| formula | symmetry | method | remark | formation energy [eV per atom] |
|---|---|---|---|---|
| CuPd2Ti | I4/mmm | r2SCAN+SOC | - | -0.54 |
| Ta2SrO6 | P-31m | HSE06 | - | -3.14 |
| W5HfTa2 | Pmm2 | PBEsol | - | 0.13 |
| Cs2Al2As2S | C2/m | PET-OMAD-S (machine-learned potential) | - | -0.79 |
| Pt2ZrS5Se | P3m1 | HSE06+D3(BJ) | - | -0.96 |
| Ti4B2PSe | P-6m2 | LDA | doubtful: it includes the strain energy of another functional's geometry | -0.93 |
| ZnAgPO4 | I-4 | LDA | - | -1.82 |
| PbNb2GaSb2 | P-4m2 | LDA | - | -0.16 |
| Zn5BeTe6 | P3m1 | PBEsol | - | -0.37 |
| LaC8 | P6/mmm | r2SCAN+rVV10 | - | -0.14 |
| Mg2CdSeTe2 | C222 | r2SCAN | - | -0.90 |
| Al6P3AsSb2 | P3m1 | mBEEF | - | -0.51 |